{"formula": "intermetallic NiAgIn3", "sg": "P3m1", "xc": "DFT-PBE", "single-crystal elastic constant C33 [GPa]": 141.9, "single-crystal elastic constant C44 [GPa]": 30.37, "νH": 0.321, "longitudinal sound velocity vl (polycrystalline) [km/s]": 3.524, "polycrystalline transverse sound velocity [km/s]": 1.808, "Debye temperature (elastic) [K]": 219.5}
{"formula": "HfSiC2", "sg": "P3m1", "xc": "DFT-PBEsol", "lattice parameter a [Å]": 3.282, "cell parameter along the c axis [Å]": 16.63}
{"formula": "rhombohedral antimony", "sg": "R-3m", "case": "substitutional As dopant (As_Sb), 1 in every 32 substituted", "xc": "DFT-r2SCAN", "lattice parameter a [Å]": 4.327, "cell parameter along the c axis [Å]": 11.61, "mean distance between the dopant and its 3 nearest neighbours [Å]": 2.742, "volume change per atom [%]": -0.871}
{"formula": "titanium tantalum niobium carbide (TiTaNbC3)", "sg": "Imm2", "case": "(010) surface plane, 6.6 Å slab", "xc": "DFT-r2SCAN", "work function φ [eV]": 3.48}